Calculated properties

* CoGa2Te4 [#111]: LDA net magnetic moment μ 0.00 μ_B/atom
* K4SnS4 [P-43m]: PW91 theoretical electronic band gap 1.81 eV
* HfZrSnO6 [#156], at 10 GPa: PBEsol me* 0.73 m0
* Sc3Al2N5 [#166], -4.5% biaxial strain in the (0001) plane: PBEsol mean atomic volume 9.3 Å^3/atom
* LaOBiTe2 [#129]: LDA hole eff. mass (directional harmonic avg.) 0.617 m0
* LiFe6P4 [P-6m2]: PBE largest atomic spin magnetic moment 1.400 Bohr magnetons
* BaSiO3 [#38]: MACE-MPA-0 (machine-learned potential) arithmetic mean of the Voigt and Reuss shear moduli 49.97 GPa, polycrystalline Young's modulus (Hill) 124.5 GPa, Hill-averaged Poisson ratio 0.246, longitudinal acoustic velocity (polycrystalline average) 5.401 km s⁻¹, polycrystalline transverse sound velocity 3.136 km s⁻¹, θD from the mean sound velocity 430.4 K
* Cu3Pd3Sb2 [I-4m2]: revTPSS N(E) within ~0.2 eV of EF 0.498 states/eV per atom
* W2NbGeSi5 [Cm]: MACE-MPA-0 (machine-learned potential) ΔHf -0.33 eV atom⁻¹
* Cd2PCl, 2D sheet, +2.4% uniaxial strain in its plane, at right angles to a shortest lattice vector, other dimensions held: MS2 (remark: doubtful) ionization potential (IP) 4.63 eV
* GaB7N8 [#44]: r²SCAN+D3(BJ) me* 0.62 m0
* cubic LaAlO3 [Pm-3m], +2% biaxial strain in the (001) plane: GW (G0W0@PBE) theoretical electronic band gap 4.34 eV [measured: unstrained LaAlO3 (amorphous): band gap 5.6 eV]